Simulation summary

r2SCAN+rVV10 gives Sr4Sn3O10 (space group I4/mmm) a bulk modulus of 151 GPa.